Task: estimate the r2SCAN result for orthorhombic Hf2TiNiRh2Al3 [No. 38].
Answer: nearest neighbours (Ni–Al) 2.42 Å, nearest neighbours (Rh–Al) 2.66 Å, nearest neighbours (Ti–Rh) 2.67 Å and nearest neighbours (Hf–Rh) 2.73 Å